First-principles data

Ru2SrB2 in Fddd, no. 70 by r2SCAN meta-GGA → heat of formation -0.35 eV atom⁻¹
Li5NBr2 in P4/mmm, no. 123 by DFT (PBE) → total magnetic moment per atom 0.00 μ_B/atom